crystal, symmetry, functional, remark, calculated reach of empty surface states into the gap [eV], calculated reach of filled surface states into the gap [eV], calculated part of the gap that surface states fill [eV]
MgZnAl2GeTe3, Pc, a search for surface states (r2SCAN), -, 0.05, 0.00, 0.05
tetragonal TmAgSe2, P-42_1m, a search for surface states (r2SCAN), may differ on a face or cut of like energy; 4f levels left out, 0.00, 0.00, 0.00
monoclinic Ag2MgSn2Cl8, C2, a search for surface states (r2SCAN+rVV10), may differ on a face or cut of like energy, 0.00, 0.12, 0.12
monoclinic YTa3N6, P2_1/m, a search for surface states (r2SCAN), may differ on a face or cut of like energy, 0.06, 0.00, 0.06
GaAlP2, Pna21, a search for surface states (r2SCAN), may differ on a face or cut of like energy, 0.11, 0.00, 0.11
Y2Zr2O7, Fd-3m, a search for surface states (r2SCAN), a learned potential puts a cut that couldn't be used 0.30 J/m² lower, 0.82, 0.71, 1.53
NaCl-type RaO, -, a search for surface states (r2SCAN), -, 0.00, 0.18, 0.18